DFT results

GAM run on Au₅Cu₃ (space group #123) finished: electronic DOS in a window of about ±0.4 eV centered on the Fermi energy = 0.282 states/eV per atom
N12-SX run on La2TaNbO8 (space group C2) finished: calculated max. energy gap near EF = 5.428 eV, calculated energy gap between occupied and unoccupied states = 5.428 eV
r²SCAN run on HfCo₂Ga₅ (space group #139), (100) surface, 5.9 Å thick film finished: WF = 4.52 eV
HSE run on InAl2Ga2P3As2 (space group Cm) finished: mean atomic volume = 22.3 Å³/atom
HSE run on Si₄CGe₃ (space group #25), N atom occupying a C lattice site (N_C), 1 of 4 replaced (remark: doubtful: it includes the strain energy of another functional's geometry) finished: substitution energy = -1.24 eV
r²SCAN+D3(BJ)-ATM run on ZrSb (space group #63), neutral Sb vacancy (V_Sb) (9-fold site), Sb-rich limit, 36-atom supercell (remark: doubtful: it includes the strain energy of another functional's geometry) finished: E_f = 3.15 eV
rMS-RPBEl run on Ti₃MoSi₄ (space group #47), Re atom occupying a Mo lattice site (Re_Mo), 1 of 4 replaced finished: electronic DOS in a window of about ±0.4 eV centered on the Fermi energy = 0.597 states/eV per atom
GGA-PBEsol run on Nb4Co5NiAl2 (space group Amm2) finished: incompressibility = 221 GPa